Calculated properties

When an O atom (bonded to 2 In and 3 Zn; to 2 In and 2 Zn without the defect; 3.80 Å from the defect) at an O vacancy (charge +2; the missing O was bonded to 1 In, 1 Ga and 2 Zn; nearest metals In at 2.3 Å, Zn at 2.4 Å, Zn at 2.5 Å, Ga at 2.8 Å and Zn at 3.4 Å) in amorphous InGaZnO4 of low density (5.24 g/cm³) is calculated with DFT-r2SCAN (remark: such values missed their lab check; a learned potential made the glass), the C_Q(¹⁷O) is -1.71 MHz and the quadrupolar asymmetry is 0.76.